{"formula": "gas-phase dissociative ionization e⁻ + WOCl4(PMe3) → WOCl4⁺ + PMe3 + 2 e⁻", "xc": "PBE0-D3(BJ)//ωB97X-D3(BJ)", "remark": "not checked against measurements", "0 K thermochemical limit for the reaction [eV]": 11.39}
{"formula": "polar orthorhombic (Pca21) Hf0.5Zr0.5O2 with Cd on 6.25% of the cation sites and compensating vacancies on 3.12% of the O sites", "case": "stress-free, one quasi-random Hf15Zr15Cd2O62 cell, uniform polarization reversal through the tetragonal structure", "xc": "LDA", "remark": "the same calculation in r2SCAN+rVV10 missed its lab check; real films switch at far lower fields", "intrinsic coercive field from the maximum slope of the switching path, forward [MV/cm]": 9.2, "intrinsic coercive field from the maximum slope of the switching path, backward [MV/cm]": 5.1}
{"formula": "Zr", "sg": "P6₃/mmc, no. 194", "case": "tungsten on a zirconium site at an I2-type (0001) stacking fault", "xc": "r²SCAN", "remark": "not checked against measurements; a lower structure may be missing", "E_seg at the site nearest the fault plane, negative for binding [eV]": -0.222, "segregation energy at the lowest-energy site near the fault (negative = bound) [eV]": -0.264}
{"formula": "InAs (F-43m) with B on 6.25% of the In sites (1.1×10²¹ cm⁻³)", "case": "periodic array of neutral dopants, at the undoped r2SCAN+rVV10 lattice, no spin-orbit coupling", "xc": "LAK on r2SCAN geometries", "remark": "not checked against measurements", "change in VBM energy due to doping, with the host atom cores as reference [eV]": 0.002, "VBM spectral weight [%]": 91, "B-projected weight of the valence-band edge [%]": 0.7, "ΔE_CBM (doped minus undoped, host cores aligned) [eV]": -0.230, "unfolded spectral weight of the conduction band minimum [%]": 93, "B share of the CB edge [%]": 3.8}
{"formula": "bare Mo(110) slab", "case": "reaction MoO2Cl2 → MoOCl2* + O* at a full inhibitor layer of 1-hexyne (bound by BuCCH → C6H9* + ½ H2; 5.9 per nm²), less one molecule per cell,, 1.54 nm² of surface per supercell", "xc": "optB88-vdW//r2SCAN+rVV10", "remark": "not checked against measurements; from a constrained structure, not a true saddle; other bonds change too; the top may be a constrained point on the way into the layer", "energy of the transition state with respect to the separated reactants [eV]": -0.50, "change in transition-state energy due to the inhibitor (inhibited − uninhibited, most favorable site on each) [eV]": 4.13}
{"formula": "amorphous In-Ga-Zn oxide (In:Ga:Zn = 2:1:1)", "case": "O atom (bonded to 2 In and 1 Zn at 1.95 to 2.13 Å), defect-free, quenched sample 7", "xc": "HSE06 on r2SCAN geometries", "remark": "such values missed their lab check; a learned potential made the glass", "¹⁷O quadrupole coupling constant (C_Q) [MHz]": -2.80}
{"formula": "WSi2", "sg": "I4/mmm", "case": "Ag on W's site, rich limits set by the pure elements or spontaneous vacancies, ignoring other compounds", "xc": "optB86b-vdW on r2SCAN geometries", "remark": "not checked against measurements; may not be converged with the cell's size", "solution energy of Ag under W-rich conditions, relative to bulk Ag [eV]": 3.72, "solution energy of Ag under Si-rich conditions, relative to bulk Ag [eV]": 2.79}
{"formula": "extra H atom at an interstitial site near the amorphous Al₂O₃/amorphous InGaZn₄O₇ interface", "case": "3.9 Å from interface 1 in a-Al₂O₃, bonded to 1 O for q = +1 and to 2 Al for q = -1", "xc": "HSE06", "remark": "one site in one model", "M_tot (spin) for charge state -1 [μB]": 0.00, "d(H–Al), shortest bond of the H atom, q = -1 [Å]": 1.693, "atomic charge of H in the intrinsic atomic orbital basis, charge state -1 [e]": -0.27}
{"formula": "Sn_6 cluster on Si(111):H with each top-layer Si atom bonded to one H", "case": "most stable isomer lying flat on the surface", "xc": "r2SCAN+rVV10", "remark": "the flat form isn't level", "shortest Sn-Sn distance in the cluster [Å]": 2.73, "shortest bond length to surface H [Å]": 2.62, "Bader net charge on the supported cluster (positive = electron-deficient) [e]": 0.14, "net spin magnetisation of the cluster by Hirshfeld partitioning [μB]": 0.0, "cluster–substrate binding energy excluding the relaxation of the detached cluster (positive = bound) [eV]": 0.71}
{"formula": "H₂Se/Ru(0001), clean surface", "case": "undissociated, 0.99 molecules/nm²", "xc": "rev-vdW-DF2", "remark": "at best metastable, as a reacted form is lower in r2SCAN+rVV10", "shortest interfacial Se-Ru bond, adsorbate Se to substrate Ru [Å]": 2.51}
{"formula": "neutral Pd atom interacting with a neutral Pb atom in vacuum", "case": "different orbitals for different spins, lowest state found", "xc": "scalar-relativistic PBE0", "remark": "unlike r2SCAN's", "N_α − N_β at R = 0.6 Å": 2}
{"formula": "rutile TiO₂ with 2 Al_Ti and 1 V_O per 16-f.u. cell", "case": "(101) film, biaxial strain ε = +2%, minimum-energy configuration among those sampled, P1", "xc": "r2SCAN+rVV10", "remark": "not checked against measurements; the rutile cell can't hold a distortion that may lower it; for one orientation of the dopants", "mean bond distance around Al [Å]": 1.914, "smallest nearest-neighbor distance around Al [Å]": 1.857, "effective co-ordination number of aluminum": 5.9, "max. Al displacement from ideal site [Å]": 0.08, "mean bond distance around Ti [Å]": 1.941, "smallest nearest-neighbor distance around Ti [Å]": 1.740}
{"formula": "gas-phase ion-pair dissociation e⁻ + SiF₂BrI → SiFBrI⁺ + F⁻ + e⁻", "xc": "r2SCAN-D4//ωB97X-D3(BJ)", "remark": "not checked against measurements", "0 K thermochemical limit for the reaction [eV]": 10.91}
{"formula": "V₂GaC", "sg": "P6₃/mmc, no. 194", "case": "crystal structure from r2SCAN", "xc": "r2SCAN with spin–orbit coupling", "v_F (Fermi-surface average) [×10⁵ m/s]": 3.81}
{"formula": "fcc Ir", "case": "manganese–vacancy pair (VIr–MnIr), at the lowest point of the migration energy curve", "xc": "RPBE", "m_loc (solute) [μB]": 3.0, "defect-induced change in total magnetic moment [μB]": 2.3}
{"formula": "a-In-Ga-O (cation ratio In:Ga = 3:1)", "case": "O atom (bonded to 3 In at 2.04 to 2.11 Å), pristine structure from quench run 3", "xc": "LAK on r2SCAN geometries", "remark": "such values missed their lab check; a learned potential made the glass", "¹⁷O quadrupole coupling constant (C_Q) [MHz]": 5.33}